First-principles data

compound, space group, functional, N(EF) [per eV per atom]
Ti4RhIr3, #139, r2SCAN, 0.98
KNa2ThF8, I-4m2, r2SCAN, 0.62
Ba5Sb9, #43, r2SCAN+rVV10, 0.30
Ca2Ni6BP, #166, r2SCAN, 0.60
Nb4VS8, P63/mmc, r2SCAN, 0.36
Ag2HgGeTeSe3, #8, r2SCAN+rVV10, 0.005
La2Pt, Cmc21, r2SCAN, 1.11
Ge4P3, #166, r2SCAN+rVV10, 0.23
Y2ScZn, Imm2, r2SCAN, 0.95
Ti4Mn3Al, #123, r2SCAN, 0.52
Rh2ZnSi, Fm-3m, r2SCAN, 0.32
La8FeCo2, #12, r2SCAN, 0.94
Co13Ni16, #217, r2SCAN, 0.83
La2Rh2Al, #15, r2SCAN, 0.43
WNiB, Pnma, r2SCAN, 0.55
Ca8Pt2Au, #8, r2SCAN, 0.68
Mn7Al12, P-1, r2SCAN, 0.47
RhIrPd2, #160, r2SCAN, 1.19
VRu2Ir6, C2/m, r2SCAN, 0.95
B2 PrZn, -, r2SCAN, 1.03
YCuZn3, #63, r2SCAN, 0.51
Ca3Cu2Al2, #57, r2SCAN, 0.49
TiMnPt2, P4/mmm, r2SCAN, 0.74
Ni5GaS, #123, r2SCAN, 0.55